Simulation summary

r²SCAN, against HSE06's band edges run on GeAs [R-3], In on Ge's site finished: In acceptor level above the valence band maximum = 0.41 eV, deepest defect energy level (above the VBM or below the CBM, whichever is closer) = 0.41 eV